DFT results

- tetragonal Al4Mo2Yb [I4/mmm]: r2SCAN meta-GGA Al 3p electron count per atom (filled states) 2.1, mean energy of the filled aluminum 3p states measured from the Fermi level -3.09 eV
- LiGa [Fd-3m]: r2SCAN meta-GGA Ga 4s electron count per atom (filled states) 1.1, mean energy of the filled gallium 4s states measured from the Fermi level -7.77 eV, Ga 4p electron count per atom (filled states) 2.6, mean energy of the filled gallium 4p states measured from the Fermi level -3.97 eV
- rhombohedral InY3Na4O8 [R-3m]: r2SCAN meta-GGA Y 4d electron count per atom (filled states) 1.2, Y 4d-band center vs. VBM (occupied states) -1.72 eV, In 5s electron count per atom (filled states) 0.6, In 5s-band center vs. VBM (occupied states) -4.79 eV, In 5p electron count per atom (filled states) 0.7, In 5p-band center vs. VBM (occupied states) -2.27 eV
- Zr4Cu2S [C2/m]: r2SCAN meta-GGA Zr 4d electron count per atom (filled states) 3.2, mean energy of the filled zirconium 4d states measured from the Fermi level -1.97 eV, Cu 3d electron count per atom (filled states) 9.6, mean energy of the filled copper 3d states measured from the Fermi level -3.57 eV, S 3p electron count per atom (filled states) 4.4, mean energy of the filled sulfur 3p states measured from the Fermi level -6.01 eV
- tetragonal Sc4GeSe3 [I4/mmm]: r2SCAN meta-GGA Se 4p electron count per atom (filled states) 4.7, mean energy of the filled selenium 4p states measured from the Fermi level -5.04 eV
- CuAuSn [I4/mmm]: r2SCAN meta-GGA Sn 5p electron count per atom (filled states) 2.8, mean energy of the filled tin 5p states measured from the Fermi level -3.63 eV
- BaCaPt2Sn4 [Amm2]: r2SCAN meta-GGA Sn 5p electron count per atom (filled states) 2.9, mean energy of the filled tin 5p states measured from the Fermi level -3.05 eV
- triclinic ZnCoO5P [P-1]: r²SCAN+U O 2p electron count per atom (filled states) 5.1, O 2p-band center vs. VBM (occupied states) -3.44 eV
- tetragonal Hg2KRb2F7 [I4/mmm]: r2SCAN meta-GGA F 2p electron count per atom (filled states) 5.8, F 2p-band center vs. VBM (occupied states) -2.74 eV
- triclinic C17H13CuIN3S [P-1]: r²SCAN+rVV10 N 2p electron count per atom (filled states) 3.1, N 2p-band center vs. VBM (occupied states) -6.06 eV, H 1s electron count per atom (filled states) 0.6, H 1s-band center vs. VBM (occupied states) -7.17 eV, Cu 3d electron count per atom (filled states) 9.7, Cu 3d-band center vs. VBM (occupied states) -1.13 eV
- tetragonal LaAlO3 (lanthanum aluminate) [I4/mcm]: r2SCAN meta-GGA La 5d electron count per atom (filled states) 1.1, La 5d-band center vs. VBM (occupied states) -2.60 eV, La 4f electron count per atom (filled states) 0.2, La 4f-band center vs. VBM (occupied states) -1.64 eV, Al 3p electron count per atom (filled states) 0.6, Al 3p-band center vs. VBM (occupied states) -3.92 eV
- CaLaCu2 [P63/mmc]: r2SCAN meta-GGA La 5d electron count per atom (filled states) 2.8, mean energy of the filled lanthanum 5d states measured from the Fermi level -1.60 eV, La 4f electron count per atom (filled states) 0.1, mean energy of the filled lanthanum 4f states measured from the Fermi level -1.57 eV, Cu 3d electron count per atom (filled states) 9.8, mean energy of the filled copper 3d states measured from the Fermi level -2.91 eV
- orthorhombic GaCuLa2 [Pmmn]: r2SCAN meta-GGA Ga 4s electron count per atom (filled states) 1.2, mean energy of the filled gallium 4s states measured from the Fermi level -6.10 eV, Ga 4p electron count per atom (filled states) 2.2, mean energy of the filled gallium 4p states measured from the Fermi level -1.57 eV
- HfPd5In4 [P4/mmm]: r2SCAN meta-GGA Hf 5d electron count per atom (filled states) 2.8, mean energy of the filled hafnium 5d states measured from the Fermi level -3.23 eV, Pd 4d electron count per atom (filled states) 9.3, mean energy of the filled palladium 4d states measured from the Fermi level -3.50 eV, In 5s electron count per atom (filled states) 1.0, mean energy of the filled indium 5s states measured from the Fermi level -6.57 eV
- Ca2InBiN [P4/mmm]: r2SCAN meta-GGA In 5s electron count per atom (filled states) 1.4, mean energy of the filled indium 5s states measured from the Fermi level -5.23 eV, In 5p electron count per atom (filled states) 1.5, mean energy of the filled indium 5p states measured from the Fermi level -3.49 eV, Bi 6s electron count per atom (filled states) 1.8, mean energy of the filled bismuth 6s states measured from the Fermi level -11.14 eV
- monoclinic C7H8N2S [P2_1/c]: r²SCAN+rVV10 C 2p electron count per atom (filled states) 2.7, C 2p-band center vs. VBM (occupied states) -4.86 eV, H 1s electron count per atom (filled states) 0.6, H 1s-band center vs. VBM (occupied states) -6.45 eV, N 2p electron count per atom (filled states) 3.9, N 2p-band center vs. VBM (occupied states) -5.93 eV
- orthorhombic InPdSr [Pnma]: r2SCAN meta-GGA Pd 4d electron count per atom (filled states) 9.5, mean energy of the filled palladium 4d states measured from the Fermi level -2.86 eV, In 5s electron count per atom (filled states) 1.4, mean energy of the filled indium 5s states measured from the Fermi level -5.41 eV, In 5p electron count per atom (filled states) 2.4, mean energy of the filled indium 5p states measured from the Fermi level -2.08 eV
- monoclinic GaZn2Au8 [C2/m]: r2SCAN meta-GGA Ga 4p electron count per atom (filled states) 2.5, mean energy of the filled gallium 4p states measured from the Fermi level -4.13 eV
- orthorhombic Ni3Sr2P3 [Immm]: r2SCAN meta-GGA Ni 3d electron count per atom (filled states) 9.0, mean energy of the filled nickel 3d states measured from the Fermi level -1.89 eV, P 3p electron count per atom (filled states) 4.1, mean energy of the filled phosphorus 3p states measured from the Fermi level -3.80 eV
- tetragonal Hg2Rb3Cl2F5 [I4/mmm]: r2SCAN meta-GGA Rb 4p electron count per atom (filled states) 6.0, Rb 4p-band center vs. VBM (occupied states) -8.94 eV, Hg 5d electron count per atom (filled states) 9.9, Hg 5d-band center vs. VBM (occupied states) -4.62 eV, Cl 3p electron count per atom (filled states) 5.7, Cl 3p-band center vs. VBM (occupied states) -1.69 eV
- monoclinic VO2F (vanadium dioxyfluoride) [Cc]: r2SCAN meta-GGA V 3d electron count per atom (filled states) 2.8, V 3d-band center vs. VBM (occupied states) -3.48 eV, O 2p electron count per atom (filled states) 4.6, O 2p-band center vs. VBM (occupied states) -2.33 eV, F 2p electron count per atom (filled states) 5.5, F 2p-band center vs. VBM (occupied states) -3.89 eV
- La2NiPdZn4 [Amm2]: r2SCAN meta-GGA La 5d electron count per atom (filled states) 2.7, mean energy of the filled lanthanum 5d states measured from the Fermi level -2.40 eV, La 4f electron count per atom (filled states) 0.2, mean energy of the filled lanthanum 4f states measured from the Fermi level -1.63 eV, Ni 3d electron count per atom (filled states) 9.0, mean energy of the filled nickel 3d states measured from the Fermi level -1.82 eV
- monoclinic ScNi2Te3 [P2_1/m]: r²SCAN+rVV10 Ni 3d electron count per atom (filled states) 8.9, mean energy of the filled nickel 3d states measured from the Fermi level -2.01 eV, Sc 3d electron count per atom (filled states) 1.9, mean energy of the filled scandium 3d states measured from the Fermi level -2.20 eV, Te 5s electron count per atom (filled states) 1.8, mean energy of the filled tellurium 5s states measured from the Fermi level -11.48 eV
- orthorhombic CeAsSe [Pnma]: r2SCAN meta-GGA Ce 5d electron count per atom (filled states) 1.9, Ce 4f electron count per atom (filled states) 1.2, mean energy of the filled cerium 4f states measured from the Fermi level -0.41 eV, As 4s electron count per atom (filled states) 1.6, mean energy of the filled arsenic 4s states measured from the Fermi level -10.83 eV, As 4p electron count per atom (filled states) 3.4